Simulation summary

BLYP gives a neutral Li-on-Hf antisite in Cs2Li2HfSe4 (space group C222) (36-atom cell) (remark: doubtful: the moment doesn't fit the electron count, so bands are partly filled on this k-mesh) a net magnetic moment of the simulation cell (spin only) of 2.523 μB and a maximum atom-resolved spin moment of 0.602 μB.

r²SCAN predicts that a (0001)-oriented Ga2Mg surface (space group P63/mmc) (13.6 Å slab) has a work function Φ of 4.7 eV.

MACE-MPA-0 (machine-learned potential) gives ordered Ta2Nb2Hf0.5Ti0.5C5 (space group P2/m) a vt (polycrystal) of 4.352 km/s and a ΘD (elastic) of 640.9 K.

PBEsol+DMFT gives a neutral Ca interstitial in Ca6VO8 (space group I4/mmm) (30-atom cell) a max. long-lived d moment (PM state) of 1.967 μB and a maximum instantaneous local moment of a d shell of 2.169 μB.

SG4 predicts that a (1 0 0)-oriented Y4SiSe3 surface (space group I4/mmm) (11.4 Å slab) has a density of states N(E) averaged over approximately EF ± 0.2 eV of 0.321 states/eV per atom.

r²SCAN gives the (001) surface of Y5InSe4 (space group I4/m) (8.7 Å film) a surface energy γ of 0.6 J/m^2.

rMS-RPBEl gives a (1 0 0) slab of GaI2 (gallium diiodide) (space group C2) (12.4 Å slab) a valence band maximum below the vacuum level of 6.5 eV.

PBEsol predicts that a (10-11)-oriented Cu6Pt surface (space group R-3m) (6.9 Å slab) has a surface energy γ of 1.8 J/m^2.

HSE06 gives a (1 0 1)-oriented Sn4AgPd surface (space group P4/mmm) (3.8 Å slab) a work function Φ of 4.3 eV.

HSE06 gives ZrNa2Ge2SO6 (space group P1) (two solute atoms far from each other) a theoretical widest gap in the density of states around EF of 4.724 eV and a theoretical ε(lowest unoccupied) − ε(highest occupied) of 4.724 eV.

PET-OMAD-S (machine-learned potential) predicts that the (001) surface of Au2CuSn4 (space group C2/m) (5.9 Å film) has a surface energy γ of 0.5 J/m^2.

N12 predicts that SnAuPdSb (space group P3m1) has a theoretical bandgap energy of 0.0 eV.

PET-OMat-S (machine-learned potential) gives Al3Nb2 (space group C2/m) a volume of 17 Å^3/atom.

r²SCAN gives V_{O}⁰ in HCoO2 (space group R-3m) (relative to the pure elements, supercell of 64 atoms) a formation energy of 3.5 eV.

r2SCAN+D3(BJ) predicts that SnPd5TeSe (space group Cmmm) has a density of states N(E) averaged over approximately EF ± 0.4 eV of 0.415 states/eV per atom and a Pd5SnTe2–Pd5SnSe2 mixing energy (I4/mmm endmembers as reference) of 0.476 meV/atom.

r²SCAN gives MgInBi (space group Pnma) a density of states N(E) averaged over approximately EF ± 0.4 eV of 0.216 states/eV per atom.

rev-vdW-DF2 gives Cd8P15Te (space group P1) a theoretical widest gap in the density of states around EF of 0.910 eV and a theoretical ε(lowest unoccupied) − ε(highest occupied) of 0.000 eV.

r²SCAN predicts that ordered Zn0.4Hg0.6Se0.4Te0.6 (space group Cm) has a Zn5Se2Te3–Hg5Se2Te3 mixing energy (Imm2 endmembers as reference) of 7.032 meV/atom.

r²SCAN gives V_{Pt}⁰ (site 2 of 2) in Pt2K3O4 (space group Cmcm) (periodic cell with 36 atoms) a mean radial shift ⟨Δr⟩ of the defect's first neighbours (negative if inward) of 0.327 angstrom and a largest displacement of a host atom of 0.355 angstrom.

r²SCAN gives Hf_{Ti}⁰ in InTiHf2N (space group P4/mmm) (periodic cell with 30 atoms) a mean radial shift ⟨Δr⟩ of the defect's first neighbours (negative if inward) of 0.107 angstrom and a largest displacement of a host atom of 0.107 angstrom.

PBEsol gives a (11-20)-oriented AuAgCs2Te2 surface (space group P-6m2) (9.5 Å slab) a valence band maximum below the vacuum level of 4.1 eV.

LDA gives Si_{C} in SrCO3 (strontium carbonate) (space group Imm2) (substituted fraction x = 1/8) (remark: doubtful: it includes the strain energy of another functional's geometry) a substitutional energy of -1.5 eV.

PBEsol gives GaAu2Te3 (space group Cc) a lowest optical phonon frequency at Γ (imaginary shown as negative) of 25.31 cm^-1.

PBEsol gives Nb5Ba2O9 (space group P4/mmm) a density of states N(E) averaged over approximately EF ± 0.4 eV of 0.201 states/eV per atom.